Relaxed structures from a DFT study of the recoil ejection of NH3 from the surface of GaN(0001), with NH2 on three in four of the top Ga atoms and NH3 on the rest

They can include metastable forms, forms that only their symmetry keeps from distorting, and reference structures, such as a clean host or a free molecule. Many lattices were held, and may come from another functional. Learned potentials proposed many of the starting structures, and made any amorphous part.

A slab (48 Ga, 36 H and 60 N atoms), relaxed in r2SCAN with the first 57 atoms held:
144
Lattice="11.0056 0 0 -5.5028 9.5311 0 0 0 25.8" pbc="T T F"
H 1.828 0.011 2
H -0.904 1.588 2
H 1.828 3.165 2
H 7.331 3.188 2
H 4.598 4.766 2
H 7.33 6.342 2
H 1.828 6.365 2
H -0.904 7.942 2
H 1.828 9.52 2
N 7.339 0.003 3.02
N 4.586 1.588 2.954
N 10.085 1.588 3.02
N 1.836 3.18 3.02
N 7.339 3.174 3.02
N -0.917 4.766 2.954
N 4.582 4.766 3.02
N -3.667 6.357 3.02
N 1.836 6.351 3.02
N -0.921 7.942 3.02
N 4.586 7.943 2.954
N -3.667 9.528 3.02
Ga 3.708 0.068 3.603
Ga 0.917 1.588 3.64
Ga 6.342 1.589 3.604
Ga 3.708 3.109 3.604
Ga -1.795 3.245 3.604
Ga 0.839 4.766 3.604
Ga 6.42 4.766 3.64
Ga -1.795 6.286 3.603
Ga 3.708 6.422 3.604
Ga 0.917 7.943 3.64
Ga 6.342 7.943 3.603
Ga 3.708 9.463 3.604
N 3.668 0 5.56
N 9.171 0 5.56
N 0.917 1.589 5.56
N 6.42 1.589 5.56
N -1.834 3.177 5.56
N 3.669 3.177 5.56
N 0.917 4.766 5.56
N 6.42 4.766 5.56
N -1.834 6.354 5.56
N 3.669 6.354 5.56
N -4.586 7.943 5.56
N 0.917 7.943 5.56
Ga 1.834 0 6.198
Ga 7.337 0 6.198
Ga -0.917 1.589 6.198
Ga 4.586 1.589 6.198
Ga 1.834 3.177 6.198
Ga 7.337 3.177 6.198
Ga -0.917 4.766 6.198
Ga 4.586 4.766 6.198
Ga -3.668 6.354 6.198
Ga 1.834 6.354 6.198
Ga -0.917 7.943 6.198
Ga 4.586 7.943 6.198
N -0.912 1.587 8.147
N 1.83 3.173 8.146
N 7.337 3.183 8.147
N 4.593 4.765 8.146
N 1.833 6.361 8.146
N 1.83 9.529 8.147
N 1.835 0.004 8.155
N 4.586 1.587 8.156
N -0.919 4.768 8.156
N 7.334 6.354 8.155
N -0.915 7.941 8.155
N 4.588 7.944 8.156
Ga 9.166 0.005 8.797
Ga 0.917 1.588 8.821
Ga 6.427 1.593 8.797
Ga 3.664 3.182 8.793
Ga 9.171 3.171 8.797
Ga 0.924 4.768 8.792
Ga 6.421 4.766 8.821
Ga 3.667 6.349 8.792
Ga -1.838 6.357 8.81
Ga -4.581 7.946 8.81
Ga 0.917 7.944 8.821
Ga -1.834 9.527 8.81
N 9.157 0.005 10.747
N 6.431 1.598 10.747
N 3.661 3.183 10.739
N 9.174 3.162 10.747
N 0.926 4.769 10.739
N 3.667 6.345 10.739
N 0.916 1.586 10.769
N 6.422 4.766 10.769
N -1.847 6.352 10.773
N 0.915 7.944 10.77
N -4.582 7.954 10.773
N -1.826 9.522 10.773
Ga 4.59 1.599 11.318
Ga -0.911 4.756 11.317
Ga 4.574 7.942 11.317
Ga 1.844 0.015 11.436
Ga 7.325 0.003 11.427
Ga 10.091 1.577 11.426
Ga 1.831 3.18 11.419
Ga 7.346 3.185 11.427
Ga 4.585 4.761 11.419
Ga 1.838 6.355 11.419
Ga 7.319 6.355 11.436
Ga -0.909 7.927 11.436
N 7.175 0.081 13.349
N 1.99 0.173 13.345
N 10.101 1.409 13.349
N 4.648 1.702 13.312
N 1.721 3.2 13.34
N 7.489 3.281 13.349
N -0.852 4.659 13.312
N 4.624 4.659 13.34
N 1.909 6.443 13.34
N 7.111 6.405 13.345
N -0.849 7.724 13.346
N 4.459 7.943 13.312
H 5.494 1.185 13.62
H 1.836 2.219 13.622
H 4.694 2.714 13.565
H 0.001 4.114 13.567
H -1.723 4.185 13.619
H 5.416 5.25 13.62
H 1.003 6.836 13.621
H 3.56 7.477 13.567
H 4.484 8.935 13.618
H 8.039 0.456 13.741
H 3.787 1.288 13.688
H -0.068 1.862 13.714
H 9.345 1.972 13.741
H 7.379 2.347 13.745
H 2.544 3.652 13.739
H 6.68 3.782 13.714
H 3.821 5.144 13.739
H 1.887 5.505 13.741
H -0.78 5.613 13.684
H -3.656 7.312 13.737
H 5.248 7.404 13.686
H -1.753 7.484 13.742
H 1.646 8.661 13.717
H -2.85 9.043 13.741
H 1.118 0.095 13.864
H 7.618 5.693 13.866
H -0.479 8.519 13.863
